We ran r2SCAN meta-GGA on GaCo$_{2}$Ti$_{3}$ (No. 123) and found that its nearest neighbours (Ti–Co) is 2.59 Å and its nearest neighbours (Ti–Ga) is 2.72 Å.
When Cd$_{4}$PoSe$_{3}$ (No. 25) is calculated with r2SCAN+rVV10, the nearest neighbours (Cd–Se) is 2.64 Å and the nearest neighbours (Cd–Po) is 2.86 Å.